## Ag2ZnGa2S5 (space group Cm), -1.5% biaxial strain in the (001) plane, other dimensions held
WC results
effective mass of electrons: 0.16 m_0

## V4GaS8 (space group F-43m)
r2SCAN results
average DOS within approximately ±0.4 eV of the Fermi level: 0.655 states/eV per atom

## rhombohedral BaAl₂GeO₆ (space group R3̄, No. 148)
HSE06 results
crystallographic density D_x: 4.579 g/cm³
mean NN distance: 1.959 angstrom
unit-cell parameter a: 4.908 angstrom
length of lattice vector c: 18.77 angstrom
mean bond length between the Ge site and its 6 nearest neighbours: 1.901 angstrom

## tetragonal Co₂HfGe₂ (space group I4/mmm, No. 139)
r2SCAN results
average DOS within approximately ±0.2 eV of the Fermi level: 0.522 states/eV per atom

## SbGaS2Se (space group Cm)
HSE06 results
formation energy: -0.40 eV/atom

## hexagonal CoZn₈ (space group P6̄2m, No. 189)
PBEsol+SOC results
magnetic moment per atom: 0.04 μB per atom

## cubic Ti₃Sn (space group Pm3̄m, No. 221)
LDA results
volume per atom: 16.9 A^3/atom

## LiScNiSi (space group F-43m)
HSE06 results
computed bandgap: 0.94 eV